{"formula": "CdSnPAs", "sg": "I212121, no. 24", "xc": "GGA-PBEsol", "E_f [eV atom⁻¹]": -0.1}
{"formula": "Y2AgAl7", "sg": "P-4m2, no. 115", "xc": "OFR2", "E_f [eV atom⁻¹]": -0.3}
{"formula": "Al2Te3Se2", "sg": "Cm, no. 8", "xc": "r²SCAN", "E_f [eV atom⁻¹]": -0.4}
{"formula": "ordered Rb0.6Na0.2Li0.2I", "sg": "Imm2, no. 44", "xc": "DFT-LDA", "remark": "doubtful: it includes the strain energy of another functional's geometry", "E_f [eV atom⁻¹]": -1.6}
{"formula": "MgAgZn", "sg": "P-6m2", "xc": "GGA-PBEsol", "E_f [eV atom⁻¹]": -0.1}
{"formula": "BaScO2F", "sg": "P4/mmm, no. 123", "xc": "DFT-LDA", "remark": "doubtful: it includes the strain energy of another functional's geometry", "E_f [eV atom⁻¹]": -3.7}
{"formula": "V3TiRh2", "sg": "P4mm, no. 99", "xc": "MS-B86bl", "E_f [eV atom⁻¹]": -0.4}
{"formula": "ZrSn3S7Se", "sg": "P3m1, no. 156", "xc": "r²SCAN+rVV10", "E_f [eV atom⁻¹]": -0.9}
{"formula": "SrAgSCl", "sg": "P4/nmm, no. 129", "xc": "PET-OMAD-S (machine-learned potential)", "E_f [eV atom⁻¹]": -1.4}
{"formula": "Au4SnSb", "sg": "C2/m, no. 12", "xc": "GGA-PBEsol", "E_f [eV atom⁻¹]": 0.0}
{"formula": "La2CuAl7", "sg": "P4mm, no. 99", "xc": "DFT-LDA", "E_f [eV atom⁻¹]": -0.4}
{"formula": "ScAl4Sb2P3", "sg": "P1, no. 1", "xc": "r²SCAN", "E_f [eV atom⁻¹]": -0.6}
{"formula": "AuInSn2", "sg": "P4/mmm, no. 123", "xc": "HSE", "remark": "doubtful: it includes the strain energy of another functional's geometry", "E_f [eV atom⁻¹]": 0.0}
{"formula": "MoGaOI4", "sg": "C2", "xc": "DFT-LDA", "remark": "doubtful: it includes the strain energy of another functional's geometry", "E_f [eV atom⁻¹]": -0.9}
{"formula": "WMo3Ru4", "sg": "P-6m2", "xc": "HSE", "E_f [eV atom⁻¹]": 0.1}
{"formula": "Ti3MoSi2", "sg": "Cmmm, no. 65", "xc": "SevenNet-l3i5 (machine-learned potential)", "E_f [eV atom⁻¹]": -0.6}
{"formula": "CdBiP", "sg": "I212121, no. 24", "xc": "GGA-PBEsol", "E_f [eV atom⁻¹]": 0.1}
{"formula": "La2AuZnSi2", "sg": "P-6m2, no. 187", "xc": "GGA-PBEsol", "E_f [eV atom⁻¹]": -0.8}
{"formula": "TaNi5Al4", "sg": "P4/mmm, no. 123", "xc": "HSE", "E_f [eV atom⁻¹]": -0.6}
{"formula": "ReWSe2Te2", "sg": "P3m1, no. 156", "xc": "HSE", "remark": "doubtful: it includes the strain energy of another functional's geometry", "E_f [eV atom⁻¹]": -0.2}
{"formula": "In3Ga3Al2N8", "sg": "R3m", "xc": "r²SCAN", "E_f [eV atom⁻¹]": -0.6}
{"formula": "Cd3TeS2", "sg": "C2, no. 5", "xc": "GGA-PBEsol", "E_f [eV atom⁻¹]": -0.4}
{"formula": "CsSnH", "sg": "P21/m", "xc": "GGA-PBEsol", "E_f [eV atom⁻¹]": -0.2}
{"formula": "ordered BeTe0.5S0.5", "sg": "P2/m, no. 10", "xc": "mBEEF", "remark": "doubtful: it includes the strain energy of another functional's geometry", "E_f [eV atom⁻¹]": -0.7}